1. ordered Hf0.75Zr0.25O2 (P-4m2), +1.6% equibiaxial strain in (110): DFT (LDA) lattice strain Δd/d_0 of the (110) planes -0.675 %
2. MoGeSi (I4mm), -1.2% equibiaxial strain in (110): DFT-PBEsol lattice strain Δd/d_0 of the (110) planes 0.427 %
3. tetragonal PbTiO3, -1% equibiaxial strain in (110): DFT-PBEsol lattice strain Δd/d_0 of the (110) planes 0.563 %
4. NaGdGa6 (P4/mmm), -3% biaxial strain in the (110) plane: DFT-PBE lattice strain Δd/d_0 of the (110) planes 2.499 %
5. tetragonal AgInS2, +3% equibiaxial strain in (110): DFT-PBEsol lattice strain Δd/d_0 of the (110) planes -3.146 %
6. rutile SnO2, +2.4% equibiaxial strain in (110): DFT-PBEsol lattice strain Δd/d_0 of the (110) planes -0.881 %
7. Ni2B (I4/mcm), +2% equibiaxial strain in (110): DFT-PBE lattice strain Δd/d_0 of the (110) planes -1.466 %
8. In2SbBi (P4mm), +2.4% equibiaxial strain in (110): PBE+D3(BJ) lattice strain Δd/d_0 of the (110) planes -1.855 %
9. bct Sn (I4/mmm), +1.2% biaxial strain in the (110) plane: DFT (r2SCAN) lattice strain Δd/d_0 of the (110) planes -1.536 %
10. RuCuAg (I4mm), +1% equibiaxial strain in (110): DFT-PBEsol lattice strain Δd/d_0 of the (110) planes -1.282 %
11. Hf2N (P4_2/mnm), -2.4% equibiaxial strain in (110): DFT-PBEsol lattice strain Δd/d_0 of the (110) planes 1.459 %
12. ordered Mg0.2Cd0.8Ag (P4/mmm), -2% equibiaxial strain in (110): DFT (r2SCAN) lattice strain Δd/d_0 of the (110) planes 1.472 %
13. Ti2NbW3Al10 (P4mm), +3% biaxial strain in the (110) plane: DFT (LDA) lattice strain Δd/d_0 of the (110) planes -1.153 %
14. YTaAg3Ga3 (P-4m2), +1% equibiaxial strain in (110): DFT (r2SCAN) lattice strain Δd/d_0 of the (110) planes -0.932 %
15. Al2Au (I4/mcm), +0.75% equibiaxial strain in (110): DFT-PBEsol lattice strain Δd/d_0 of the (110) planes -0.909 %
16. Ba2HgFeS4 (P4/mmm), -0.5% equibiaxial strain in (110): DFT-PBEsol lattice strain Δd/d_0 of the (110) planes 0.253 %
17. α-Ta5Si3, -0.5% equibiaxial strain in (110): DFT (r2SCAN) lattice strain Δd/d_0 of the (110) planes 0.349 %
18. InLiO (P4/mmm), +3% equibiaxial strain in (110): DFT-PBEsol lattice strain Δd/d_0 of the (110) planes -3.381 %
19. Cr2FeRuN (P4/mmm), +2% equibiaxial strain in (110): DFT-PBEsol lattice strain Δd/d_0 of the (110) planes -1.338 %
20. HfTi2Si2 (I4/mmm), -1.2% equibiaxial strain in (110): DFT-PBE lattice strain Δd/d_0 of the (110) planes 0.990 %
21. ordered Hf0.5Zr0.5N (P4/nmm), -2.4% equibiaxial strain in (110): DFT-PBEsol lattice strain Δd/d_0 of the (110) planes 1.045 %
22. Sc2AlN3 (I4/mmm), -1.2% equibiaxial strain in (110): DFT-PBE lattice strain Δd/d_0 of the (110) planes 0.774 %
23. Pb2AlNbO6 (P4/mmm), +3.6% equibiaxial strain in (110): DFT-PBEsol lattice strain Δd/d_0 of the (110) planes -2.400 %